First-principles data

- W5Ge3 (I4/mcm): r²SCAN DOS at E_F with SOC 0.50 per eV per atom
- InSbTe₂ (R3m): r2SCAN+rVV10 DOS at E_F with SOC 0.04 per eV per atom
- Ag6PtF12 (R-3): r²SCAN DOS at E_F with SOC 0.37 per eV per atom
- Bi2InTe4 (R-3m): r2SCAN+rVV10 DOS at E_F with SOC 0.67 per eV per atom
- LaIrP (I4₁md): r²SCAN DOS at E_F with SOC 0.57 per eV per atom, E_coh (SOC) 5.86 eV per atom
- CaAuAs (P6₃/mmc): r²SCAN DOS at E_F with SOC 0.03 per eV per atom
- Ge₅As₂Te₈ (P3̄m1): r2SCAN+rVV10 DOS at E_F with SOC 0.006 per eV per atom
- LuAuGe (P6₃mc): r²SCAN DOS at E_F with SOC 0.12 per eV per atom
- Pb₆Se₅ (C2/m): r2SCAN+rVV10 DOS at E_F with SOC 0.15 per eV per atom
- AgCuCdSnSe4 (I-4): r2SCAN+rVV10 DOS at E_F with SOC 0.00 per eV per atom
- tantalum disulphide (R3̄m): r2SCAN+rVV10 DOS at E_F with SOC 0.49 per eV per atom, E_coh (SOC) 5.84 eV per atom; vs lab value: TaS2 (phase not stated): cohesive energy = 5.87 eV per atom
- TiP-type HfAs (P63/mmc): r²SCAN DOS at E_F with SOC 0.27 per eV per atom